DFT results

Compound, Space group, Case, Theory, Remark, Calculated smallest valence-to-conduction band gap at the same k-point [eV], experiment
ordered Mg0.5Zn0.5S, "R3m, #160", -, HSE06, -, 3.659, -
Cu2SnS3 (dicopper tin trisulfide), "Imm2, #44", +1% (001) biaxial strain, HISS, doubtful, 1.125, -
wurtz-stannite Ag2ZnSiS4, -, +2% (001) biaxial strain, HSE06, -, 2.526, "unstrained Ag2ZnSiS4 (monoclinic, Pc): band gap 3.28 eV (direct)"
SnSi7, P-4m2, +1.2% biaxial strain in the (001) plane, HSE06, -, 0.902, -